First-principles data

With CCSD(T)//ωB97X-D3(BJ), we obtain for the gas-phase dissociative ionization e⁻ + AsMe2(OSiMe3) → AsMe2 + OSiMe3⁺ (rearranged) + 2 e⁻ (remark: not checked against measurements) a thermodynamic energy threshold E_thr at 0 K of 9.88 eV.
With PBE0-D3(BJ)//ωB97X-D3(BJ), we obtain for the gas-phase ion-pair formation e⁻ + Sn(OEt)4 → Sn(OEt)3⁻ + OEt⁺ (rearranged) + e⁻ (remark: not checked against measurements) a thermodynamic energy threshold E_thr at 0 K of 6.33 eV.
Calculations on the gas-phase dissociative ionization e⁻ + SeH(SMe) → SeH + SMe⁺ (rearranged) + 2 e⁻ with CCSD(T)//ωB97X-D3(BJ) (remark: not checked against measurements) yield a thermodynamic energy threshold E_thr at 0 K of 10.18 eV.
With ωB97M-V//ωB97X-D3(BJ), we obtain for the gas-phase dissociative ionization e⁻ + AsMe2(NHtBu) → AsMe(NHtBu)⁺ + CH3 + 2 e⁻ (remark: not checked against measurements) a thermodynamic energy threshold E_thr at 0 K of 8.92 eV.
Calculations on the gas-phase dissociative electron attachment e⁻ + MoCl3(OEt) → MoCl3 + OEt⁻ with CCSD(T)//ωB97X-D3(BJ) (remark: not checked against measurements) yield a thermodynamic energy threshold E_thr at 0 K of 1.73 eV.
With ωB97M-V//ωB97X-D3(BJ), we obtain for the gas-phase electron-impact dissociative ionization e + Co(CF3)(CO)4 → Co(CF3)(CO)3⁺ + CO + 2e (remark: not checked against measurements; far from the other functionals; the double hybrid and the other functionals disagree) a thermodynamic energy threshold E_thr at 0 K of 8.81 eV.
Calculations on the gas-phase dissociative electron attachment e⁻ + Sb(NEtMe)2(OH) → Sb(NEtMe)2⁻ + OH with ωB97M-V//ωB97X-D3(BJ) (remark: not checked against measurements) yield a thermodynamic energy threshold E_thr at 0 K of 2.52 eV.
With ωB97M-V//ωB97X-D3(BJ), we obtain for the gas-phase dissociative ionization e⁻ + Fe(chd)(CO)3 → Fe(CO)3⁺ + chd + 2 e⁻ (chd: 1,3-cyclohexadiene) (remark: not checked against measurements; far from the other functionals) a thermodynamic energy threshold E_thr at 0 K of 8.98 eV.
With B2GP-PLYP-D3(BJ)//ωB97X-D3(BJ), we obtain for the gas-phase dissociative ionization e⁻ + SiCl3(NMe2) → SiCl3 + NMe2⁺ (rearranged) + 2 e⁻ (remark: not checked against measurements) a thermodynamic energy threshold E_thr at 0 K of 9.89 eV.
With CCSD(T)//ωB97X-D3(BJ), we obtain for the gas-phase dissociative ionization e⁻ + Ta(NtBu)(NH2) → Ta(NH2)⁺ + NtBu + 2 e⁻ (remark: not checked against measurements; a large triples correction; spin-contaminated; a ground state's spin is unsure) a thermodynamic energy threshold E_thr at 0 K of 13.11 eV.
Calculations on the gas-phase dissociative ionization e⁻ + Ti(CH2Ph)Cl3 → Ti(CH2Ph)Cl2⁺ (rearranged) + Cl + 2 e⁻ with PBE0-D3(BJ)//ωB97X-D3(BJ) (remark: not checked against measurements) yield a thermodynamic energy threshold E_thr at 0 K of 10.61 eV.
With PBE0-D3(BJ)//ωB97X-D3(BJ), we obtain for the gas-phase dissociative electron attachment e⁻ + BPhCl2 → BPhCl + Cl⁻ (remark: not checked against measurements) a thermodynamic energy threshold E_thr at 0 K of 1.65 eV.